Computed values

transition-state theory on r²SCAN+rVV10 predicts that the etch step Cl2(g) → Cl (near the surface, with no covalent bond to it) + Cl (on a further Si), with none of the surface's bonds parted (the first reaction of Cl2 near the Si-Ge back bond of (*Ge)SiCl3; once the site has reacted with 2 Cl2; Ge in place of two of the site's Si neighbours) on (2×1)-reconstructed Si(100) carrying one Cl on every dimer atom (1.18 nm^2 surface supercell) (remark: this method missed its lab check on barriers; a higher saddle may lie on the way; another bond may react more easily; includes the strain of a crowded layer) has a log10 of the rate per empty site in s⁻¹ for gas-phase reactant at 1 Torr crossing the barrier at 25 °C of -15.4, a log10 of the rate per empty site in s⁻¹ for gas-phase reactant at 1 Torr crossing the barrier at 250 °C of -7.7, a log10 of the rate per empty site in s⁻¹ for gas-phase reactant at 1 Torr crossing the barrier at 600 °C of -3.5, a log10 k_ads→TS (s⁻¹) at 25 °C, adsorbed state as reactant of -8.9 and a log10 k_ads→TS (s⁻¹) at 250 °C, adsorbed state as reactant of -0.2. HSE06+rVV10 on r²SCAN+rVV10 geometries predicts that single K adatom on a free-standing pristine 1T-ZrS2 monolayer (remark: not checked against measurements; may not be converged) has a penetration barrier through the sheet from the landing site of 6.39 eV. r²SCAN gives an H atom (neighbours Zn at 1.61 Å (which has 3 O), Ga at 1.73 Å (4 O); nearest O at 2.61 and 2.68 Å) at an O vacancy holding one H (charge -1; as H on metal; the missing O was bonded to 1 In, 1 Ga and 2 Zn; nearest metals Zn at 2.1 Å, In at 2.3 Å, Zn at 2.3 Å, Ga at 2.5 Å and Ga at 3.4 Å) in non-crystalline In–Ga–Zn oxide with [In]:[Ga]:[Zn] = 1:1:2 (remark: such values missed their lab check, which had only other elements; a learned potential made the glass; metals trap two of the electrons, and in HSE06 such forms are almost never as stable as charge +1; includes a lasting rearrangement of the glass) a ²H quadrupole coupling constant C_Q of 0.080 MHz and an asymmetry parameter η of the electric field gradient tensor of 0.27. HSE predicts that Al on Ga's site next to a vacancy of Ga in wurtzite GaN (P63mc) (charge 0, spin 3/2, about Cs symmetry, nucleus: N with 1 Al at 1.87 Å and 2 Ga at 1.92 Å, 3.51 Å from the atom with the most spin) has a p-projected spin magnetization within the atom's PAW sphere of 0.399 electrons. rev-vdW-DF2 predicts that Mo(N(CH3)2)4 adsorbed on Mo(110) precovered with 24.0 B per nm² (cell cross-section 1.75 nm^2) (remark: the search may have missed a lower arrangement of the layer) has a d(Mo_ads–B_surf), shortest of 2.26 Å, a d(N_ads–B_surf), shortest of 1.53 Å, a maximum Mo-N bond length within the adsorbate of 2.29 Å and a maximum C-N bond length within the adsorbate of 1.48 Å. HSE predicts that substitutional Br on the O site in baddeleyite-type HfO2 (O site, CN = 3 (Hf), d_avg = 2.08 Å, M = 0 μB (q = +5), 1 μB (q = +4)) (remark: it has rearranged away from the named sites; one charge is never the lowest (negative U); an unsure charge correction; from an extrapolated curve; such barriers missed their lab check, and real ones can be far lower) has a Marcus-theory energy barrier to electron capture, initial charge +5 of 1.45 eV. r²SCAN+rVV10 predicts that the band of the symmetric N-H stretch of NH2 bonded to Si (2 modes per cell) on a-Si2N2O with NH2, OH and NH surface densities of 1.7, 3.4 and 3.4 nm⁻² (supercell cross-section 1.2 nm²) (remark: such values missed their lab check in r2SCAN+rVV10; one small patch, and a learned potential made the glass) has an ω_harm (intensity-weighted mean) of 3511 cm-1, a band position with Morse anharmonic correction of 3354 cm-1 and a harmonic band position after H → D exchange of 2540 cm-1. r²SCAN gives interstitial Ru in zinc-blende AlP (F-43m) a Ru–Al nearest-neighbour bond length for charge +2 of 2.51 Å, a Ru–Al nearest-neighbour bond length for charge +1 of 2.48 Å and a Ru–Al nearest-neighbour bond length for charge 0 of 2.46 Å. ωB97M-V//PBE0-D3(BJ) gives the gas-phase reaction Ga(dmp)3 → Ga(dmp)2 + dmp (dmp: 3-dimethylaminopropyl) (remark: not checked against measurements) a BDE at 298 K of 318.6 kJ/mol, a Gibbs free energy of reaction at 298 K and 1 bar of 250 kJ/mol, a Gibbs free energy of reaction at 500 K and 1 bar of 201 kJ/mol and a Gibbs free energy of reaction at 700 K and 1 bar of 151 kJ/mol. transition-state theory with Eckart tunneling on CCSD(T)//ωB97X-D3(BJ) gives the gas-phase reaction SnCl4 + HCOOH → Sn(HCOO)Cl3 + HCl (remark: the same calculation in ωB97M-V missed its lab check on rates; its basis overbinds saddles with such heavy atoms, so the barrier is probably too low) a log₁₀[k_∞(100 °C)/(cm³ molec⁻¹ s⁻¹)] of -20.9, a log₁₀[k_∞(200 °C)/(cm³ molec⁻¹ s⁻¹)] of -19.4, a log₁₀[k_∞(300 °C)/(cm³ molec⁻¹ s⁻¹)] of -18.4 and a log₁₀[k_∞(400 °C)/(cm³ molec⁻¹ s⁻¹)] of -17.7. HSE06 on r²SCAN geometries gives a Ga atom (neighbours O at 1.79, 1.82 and 1.86 Å; nearest metal Ga at 2.72 Å; 1.69 Å from the defect) at an O vacancy holding one H (charge 0; as H on metal; the missing O was bonded to 3 Ga; nearest metals Ga at 1.7 Å, Ga at 2.0 Å, Ga at 2.1 Å, Ga at 3.4 Å and Ga at 3.6 Å) in non-crystalline In–Ga–Zn oxide with [In]:[Ga]:[Zn] = 1:3:2 (remark: a learned potential made the glass; this form is never the stable one in HSE06) an integrated s spin density within the atom's PAW sphere of 0.043 electrons, a p-projected spin density integrated over the atomic PAW sphere of 0.069 electrons and a d-projected spin population within the atomic PAW sphere of 0.016 electrons. HSE06 on r²SCAN+rVV10 geometries predicts that vacancy-compensated Ti-doped rocksalt Al0.75Sc0.25N (Ti on 18.8% and vacancies on 6.25% of all cation sites) (zero external stress, random alloy modelled by one Al24Sc12Ti9N48 SQS) (remark: not checked against measurements) has a valence-band-edge shift from the wurtzite phase, referenced to the anions of 0.00 eV and a conduction band edge position relative to the wurtzite conduction band edge, aligned at the anions of -1.02 eV. r²SCAN+rVV10 gives the reaction Si-N + H2O → Si-OH + H-N of one molecule with one Si-N bond in a-SiBCN containing 8 at.% H (Si28B24N54C8H10 cell) (for cleavage of one 1.84 Å bond selected for a low transition-state energy, where the attacked Si has 4 N neighbors and the departing N has 3 Si neighbors, with angles of 108° and 129° to the bond at that N) (remark: barely checked against measurements; the glass is a bond-switching model; this glass's gap and easiest reactions may be those of defects; probably about 0.2 eV too low, to judge by coupled cluster on molecules) an E(TS) − E(free molecule) − E(empty glass) of -0.34 eV and an activation energy relative to the molecule's lowest-energy state next to the bond of 0.59 eV. HSE gives Li on Zn's site next to a vacancy of O in wurtzite ZnO (P63mc) (in its lowest form at each charge) (remark: not checked against measurements) a relaxation volume (charge state +1, electron reservoir at the VBM) of 8.1 Å³, a V_rel (q = +1, E_F = CBM) of 10.7 Å³, a biaxial strain coefficient of the formation energy ((001) plane, tensile strain positive) in charge state +1, Fermi energy at the valence-band maximum of -109 meV/%, a strain derivative of the defect formation energy for uniaxial stress along [100] (tensile strain positive), charge state +1, E_F at the VBM, minimum over defect orientations of -34 meV/% and an upper limit over orientations of the formation energy vs. tensile strain slope, uniaxial stress along [100], charge +1, Fermi energy at the valence band edge of -25 meV/%. r²SCAN gives o-HfO2 (Pca2₁, polar) with 1.56% of O sites vacant and uncompensated (epitaxial (001) film, -2% in-plane biaxial strain, Hf32O63 supercell, single domain, 1 = long axis, 3 = direction of P with fluorite as reference) (remark: not checked against measurements) an elastic stiffness constant C11 of 465 GPa, an elastic stiffness constant C22 of 422 GPa, an elastic stiffness constant C33 of 430 GPa, an elastic stiffness constant C23 of 152 GPa, an elastic stiffness constant C13 of 141 GPa and an elastic stiffness constant C12 of 200 GPa. r²SCAN+rVV10 predicts that the reaction Ge-H* + Hf(NEtMe)4 → Ge-Hf(NEtMe)3* + HNEtMe (ligand exchange on a hydrogen-ended surface) on Ge(100)-(2×1)-H with singly H-terminated dimer atoms (periodic surface cell, 1.28 nm²) has a d(H–N) at the TS (bond formed) of 1.47 Å, a d(Hf–Ge) at the TS (bond formed) of 4.51 Å, a R(Ge-H) in the transition-state geometry, bond broken of 1.74 Å, a R(Hf-N) in the transition-state geometry, bond broken of 2.15 Å and a lower bound on ν_imag at the transition state of 711 cm-1. transition-state theory on r²SCAN+rVV10 predicts that the reaction Hf(OtBu)4 → Hf(OtBu)3* + OtBu* (with further changes of bonds; Hf(OtBu)4 = tetrakis(tert-butoxo)hafnium) on Cu2O(100) with 5.6 bridging OH per nm² (a model of copper's native oxide) (1.43 nm² cell, gas at 10 Pa) (remark: this method missed its lab check on sticking probabilities; crowded by its periodic images; includes a rearrangement of the surface; other bonds change too; the product can fall back, so it assumes a further step that takes 1 s; with estimated vibrations) has a log₁₀ of the net reaction rate per surface site (s⁻¹) at 150 °C, side reactions ignored of -1.0, a log₁₀ of the net reaction rate per surface site (s⁻¹) at 250 °C, side reactions ignored of -4.5, a log₁₀ of the net reaction rate per surface site (s⁻¹) at 350 °C, side reactions ignored of -6.9 and a log₁₀ of the net reaction rate per surface site (s⁻¹) at 450 °C, side reactions ignored of -8.6. GGA-PBEsol gives vacant O site in a stack of non-crystalline SiO2 between TaN(001) contacts with 4.0×10¹⁴ more O atoms per cm² (interface #1, 2.2 Å from the electrode's outermost atomic layer, first shell of 1 Si and 1 Ta, 8.0×10¹³/cm²) (remark: one site in one model; in the electrode's N vacancy, the O ends in a void beside the site; not checked against measurements) an O scavenging energy, site to electrode interstitial (negative if favorable) of 5.30 eV and a ΔE(O at this site + existing V_N in electrode → O on the N site), negative if downhill of 4.74 eV. PBE0-D3(BJ)/SMD//B3LYP-D4 gives the aqueous cleavage of the Si-H bond of SiH-H on an edge of a ten-atom cage cut from silicon and capped with H, as on a (100) face (a cluster model of silicon) by HF2⁻ (associative pathway, 3 additional explicit waters, etchant concentration 1 mol/L) (remark: this method missed its lab check; the change with temperature is unreliable; a structure keeps a stray imaginary mode; the vibrations don't confirm a saddle; B3LYP-D4 and ωB97M-V disagree, so the saddle may be misplaced) a log10 of the pseudo-first-order Eyring rate constant per bond in s⁻¹ at 80 °C and 1 mol/L etchant of -5.0. r²SCAN gives an O atom (bonded to 2 Ga and 1 Zn at 1.81 to 1.93 Å) in amorphous InGaZnO4 (cooled at 3 K/ps) (defect-free, quenched sample 3) (remark: such values missed their lab check; a learned potential made the glass) a ¹⁷O quadrupolar coupling constant C_Q of 5.24 MHz and an asymmetry parameter η of the electric field gradient tensor of 0.48. scalar-relativistic r²SCAN gives an isolated pair of neutral Mg and Hg atoms (lowest electronic state found, spin-unrestricted) a total spin squared ⟨S²⟩ at an interatomic distance of 0.25 Å of 2.03, a total spin squared ⟨S²⟩ at an interatomic distance of 0.3 Å of 0.00, a total spin squared ⟨S²⟩ at an interatomic distance of 0.35 Å of 2.01, a total spin squared ⟨S²⟩ at an interatomic distance of 0.4 Å of 2.01, a total spin squared ⟨S²⟩ at an interatomic distance of 0.45 Å of 2.01 and a total spin squared ⟨S²⟩ at an interatomic distance of 0.5 Å of 2.01. HSE06-D3(BJ) on r²SCAN+rVV10 geometries gives one F atom on free-standing pristine monolayer 1H-WS2 (remark: r2SCAN+rVV10 missed the one such barrier measured; the atom probably desorbs more easily than it passes; partly strain, at r2SCAN+rVV10's lattice constant) a penetration barrier through the sheet from the landing site of 3.62 eV. transition-state theory on r²SCAN+rVV10 predicts that tricarbonyl(1,3-cyclohexadiene)ruthenium adsorbed on a full inhibitor layer of trimethoxy(propyl)silane (bound by Si(nPr)(OMe)3 + H* → SiC5H13O2* + CH4O; 2.8 per nm²) on amorphous SiO2 with 4.1×10¹⁴ OH/cm² (surface cell area 1.45 nm², p = 10 Pa) (remark: not checked against measurements; one patch of a glass that a learned potential made; the slab has a lower form; with estimated vibrations) has a log10 of the equilibrium site occupancy (fraction of sites) by the intact molecule at 250 °C, neglecting reactions of -9.2. ωB97X-D3(BJ) predicts that an intermediate of the gas-phase reaction SiCl(CH3)3 + Si(NH2)4 → Si(CH3)3(NH2) + SiCl(NH2)3 (singlet, whose only reacting bonds are the old Si-N and the new Si-N; second reactant: a molecular model of an amino group; surface modeled: silicon nitride) has a Si–Cl distance (bond broken in the reaction) of 3.96 Å, a Si-Cl Mayer bond order (bond broken by the reaction) of 0.00, a Si–N distance (bond broken in the reaction) of 1.82 Å, a Si-N Mayer bond order (bond broken by the reaction) of 0.85, a d(Si–N) for the bond formed by the reaction of 1.82 Å and a Mayer bond index of the Si-N bond that the reaction creates of 0.87. optB88-vdW//rev-vdW-DF2 predicts that dissociation of adsorbed AlH3(N(CH3)3) into adsorbed AlH2(N(CH3)3) and an adsorbed H atom on the Al/Co-terminated (110) surface of CoAl (remark: the same calculation in rev-vdW-DF2 missed its lab check; it probably has a faster way to split) has an activation barrier relative to the adsorbed reactant of 0.05 eV and an E_a,app (from the gas-phase reactant) of -3.24 eV. RPBE predicts that an adsorbed Nb atom on the mixed Nb–Si termination of C40-type NbSi2(11-20) (bulk-truncated surface, most stable termination) (remark: the same calculation in r2SCAN missed its lab check on pure metals' adatoms; a lower path may exist; may not be converged with the cell's size; this ideal face wouldn't be stable in equilibrium) has a migration barrier parallel to [001] of 3.00 eV, a diffusion activation energy Q = E_f + E_m along [001], stoichiometric crystal at 300 °C of 4.24 eV and a saddle-point energy for migration along [001] relative to the path's lowest metastable state of 1.74 eV. r²SCAN+rVV10 predicts that InMe3 adsorbed on bare C54-TiSi2(001) (undissociated, 0.64 molecules/nm²) (remark: the thin slab distorts; the surface is metastable, as it has a lower form; at best metastable, as a reacted form is lower in r2SCAN+rVV10) has a length of the shortest adsorbate-to-surface In-Si bond of 2.84 Å, a length of the shortest adsorbate-to-surface C-Ti bond of 2.29 Å, a length of the shortest adsorbate-to-surface H-Ti bond of 2.14 Å, a largest change in In-C bond length on adsorption of 0.235 Å and a largest change in C-H bond length on adsorption of 0.022 Å. HSE06+rVV10 on r²SCAN+rVV10 geometries predicts that Ti/1H-WS2 free-standing monolayer with two adjacent top-face S monovacancies (one Ti atom) (as adsorbed, incident from above, supercell with 79 atoms in the sheet) has an absolute HOMO level on the vacuum scale, atom side of -5.73 eV and a bottom empty electronic level, measured from the vacuum level on the side where the atom sits of -4.12 eV. r²SCAN+rVV10 predicts that P42/nmc tetragonal Hf0.5Zr0.5O2, Zn on 6.25% of cation sites, compensating O vacancies on 3.12% of O sites (zero external stress, random alloy modelled by one Hf15Zr15Zn2O62 SQS) has a ⟨Z*⟩ of Zn of 2.41 e, a ⟨Z*⟩ of Hf of 5.22 e, a ⟨Z*⟩ of Zr of 5.33 e and a ⟨Z*⟩ of O of -2.63 e. RPBE//rev-vdW-DF2 gives the reaction Al(N(CH3)2)Cl2* → AlCl2* + N(CH3)2* on Al-terminated γ-TiAl(110) (remark: this method puts whole depositions too far uphill) a reaction energy with each species adsorbed separately of 0.34 eV. r²SCAN+rVV10 gives polar orthorhombic (Pca21) ZrO2 with La on 6.25% of the cation sites and compensating vacancies on 1.56% of the O sites ((001) film at +3% biaxial strain, one quasi-random Zr30La2O63 cell) an average QTAIM atomic charge of La of 2.15 e, an average QTAIM atomic charge of Zr of 2.68 e and an average QTAIM atomic charge of O of -1.35 e. r²SCAN gives polar orthorhombic (Pca21) ZrO2 with Si on 3.12% of the cation sites (stress-free, one quasi-random Zr31SiO64 cell, uniform polarization reversal through the tetragonal structure) (remark: not checked against measurements) a barrier height for polarization switching of 6.2 meV per formula unit, an E_reversed − E_initial (dopants fixed in place) of 0.2 meV per formula unit and a P_sp (half the switching charge along c) of 45.0 μC/cm2.